Simulation summary

r2SCAN gives the Ca-Pt-Zn-Sn compound Ca2Pt2ZnSn3 in Cm an unscreened plasma frequency of 4.02 eV, an rms electron group velocity at E_F of 6.79 ×10⁵ m/s, a ρ_0λ product of 22.4 ×10⁻¹⁶ Ω m², an ω_p,min of 3.37 eV, a maximum plasma energy ħω_p of 4.91 eV and a figure of merit ρλ along the optimal transport axis of 15.3 ×10⁻¹⁶ Ω m².
r2SCAN gives MgPdAg in P63/mmc an unscreened plasma frequency of 7.71 eV, an rms electron group velocity at E_F of 10.9 ×10⁵ m/s, a ρ_0λ product of 9.28 ×10⁻¹⁶ Ω m², an ω_p,min of 7.47 eV, a maximum plasma energy ħω_p of 8.15 eV and a figure of merit ρλ along the optimal transport axis of 8.25 ×10⁻¹⁶ Ω m².
r2SCAN gives NbNi12Si3 in P4/mmm an unscreened plasma frequency of 2.12 eV, an rms electron group velocity at E_F of 2.95 ×10⁵ m/s, a ρ_0λ product of 32.7 ×10⁻¹⁶ Ω m², an ω_p,min of 1.12 eV, a maximum plasma energy ħω_p of 2.48 eV and a figure of merit ρλ along the optimal transport axis of 23.9 ×10⁻¹⁶ Ω m².
r2SCAN gives yttrium copper phosphide (YCuP2) in Fmm2 an unscreened plasma frequency of 3.60 eV, an rms electron group velocity at E_F of 7.22 ×10⁵ m/s, a ρ_0λ product of 30.2 ×10⁻¹⁶ Ω m², an ω_p,min of 1.29 eV, a maximum plasma energy ħω_p of 5.56 eV and a figure of merit ρλ along the optimal transport axis of 13.8 ×10⁻¹⁶ Ω m².
r2SCAN predicts that scandium palladium arsenide (ScPdAs) in P6_3mc has an unscreened plasma frequency of 0.34 eV, an rms electron group velocity at E_F of 2.31 ×10⁵ m/s, an ω_p,min of 0.28 eV and a maximum plasma energy ħω_p of 0.37 eV.
r2SCAN predicts that the Sc-Rh-Al compound ScRh5Al4 in P4/mmm has an unscreened plasma frequency of 3.88 eV, an rms electron group velocity at E_F of 5.38 ×10⁵ m/s, a ρ_0λ product of 20.2 ×10⁻¹⁶ Ω m², an ω_p,min of 3.68 eV, a maximum plasma energy ħω_p of 3.97 eV and a figure of merit ρλ along the optimal transport axis of 19.3 ×10⁻¹⁶ Ω m².
r2SCAN gives magnesium nickel silicide (Mg3Ni2Si) in Fd-3m an unscreened plasma frequency of 4.32 eV, an rms electron group velocity at E_F of 4.98 ×10⁵ m/s and a ρ_0λ product of 13.8 ×10⁻¹⁶ Ω m².
r2SCAN predicts that barium copper silicide (BaCu9Si4) in I4/mcm has an unscreened plasma frequency of 3.16 eV, an rms electron group velocity at E_F of 5.95 ×10⁵ m/s, a ρ_0λ product of 30.1 ×10⁻¹⁶ Ω m², an ω_p,min of 2.32 eV, a maximum plasma energy ħω_p of 3.51 eV and a figure of merit ρλ along the optimal transport axis of 24.4 ×10⁻¹⁶ Ω m².